Nb2O5 in non-crystalline form, reaction Nb-O + H2S → Nb-SH + H-O of one molecule with one Nb-O bond, 2 typical bonds, averaged by r2SCAN+rVV10 (remark: barely checked against measurements; a learned potential made the glass; probably about 0.2 eV too low, to judge by coupled cluster on molecules; the search is unsure in glasses with a metal; many such bonds gave no path; the molecule may have easier ways to react; at some sites the attacked bond doesn't fully break) => E(TS) − E(free molecule) − E(empty glass) 0.85 eV
borosilicate glass (BSG) with 4 B atoms per 15 Si atoms (Si30B8O72 cell), reaction Si-O + HCl → Si-Cl + H-O of one molecule with one Si-O bond, single typical site: bond length 1.62 Å, Si under attack with 4 O neighbors, departing O with 2 Si neighbors and a bond angle of 151° by PBE0-D3(BJ) on r2SCAN+rVV10 geometries (remark: barely checked against measurements; the glass is a bond-switching model; probably about 0.2 eV too low, to judge by coupled cluster on molecules) => E(TS) − E(free molecule) − E(empty glass) 1.56 eV, reaction barrier measured from the molecule's most stable state beside the bond 2.02 eV